According to DFT (PBEsol), a neutral As-site vacancy (site 3 of 3) in tetragonal AlAs3Ga2 (P-4m2, tetragonal) (24-atom cell) has a mean outward relaxation of the nearest neighbours around the defect of -0.169 angstrom and a largest displacement of a host atom of 1.009 angstrom.
At the PBE+D3(BJ) level, a neutral W-site vacancy in trigonal MoSe3TeW (P3m1, trigonal) (24-atom cell) shows a mean outward relaxation of the nearest neighbours around the defect of -0.015 angstrom and a largest displacement of a host atom of 0.060 angstrom.
At the DFT (PBEsol) level, a neutral Zn-on-Hg antisite in HgZn3Se2Te2 (Pmm2) (32-atom cell) shows a mean outward relaxation of the nearest neighbours around the defect of -0.158 angstrom and a largest displacement of a host atom of 0.165 angstrom.
According to rev-vdW-DF2, a neutral S-on-Se antisite (site 3 of 3) in trigonal MoSSe3W (P3m1, trigonal) (24-atom cell) has a mean outward relaxation of the nearest neighbours around the defect of -0.024 angstrom and a largest displacement of a host atom of 0.024 angstrom.
At the DFT-LDA level, a neutral vanadium-site vacancy in monoclinic Si4TiV (P2/c, monoclinic) (24-atom cell) shows a mean outward relaxation of the nearest neighbours around the defect of -0.026 angstrom and a largest displacement of a host atom of 0.124 angstrom.
According to DFT (PBEsol), a neutral P vacancy in LiFeP (P4/nmm) (24-atom cell) has a mean outward relaxation of the nearest neighbours around the defect of -0.126 angstrom and a largest displacement of a host atom of 0.126 angstrom.
At the DFT (PBEsol) level, a neutral Si-site vacancy in B20 CoSi (32-atom cell) shows a mean outward relaxation of the nearest neighbours around the defect of -0.018 angstrom and a largest displacement of a host atom of 0.087 angstrom.
According to DFT (PBE), a neutral Te-site vacancy (7-fold site) in monoclinic Cs2Te3 (Cc, monoclinic) (30-atom cell) has a mean outward relaxation of the nearest neighbours around the defect of -0.301 angstrom and a largest displacement of a host atom of 0.472 angstrom.